Computed values

compound; system; functional; remark; transition-state energy (relative to the free gas and the empty glass) [eV]
7 at.% F-doped silica glass (SiOF) modeled as Si36F8O68; reaction Si-O + HBr → Si-Br + H-O of one molecule with one Si-O bond, search over bonds of this kind, lowest result; PBE0-D3(BJ) on r2SCAN+rVV10 geometries; "barely checked against measurements; the glass is a bond-switching model; probably about 0.2 eV too low, to judge by coupled cluster on molecules"; 0.99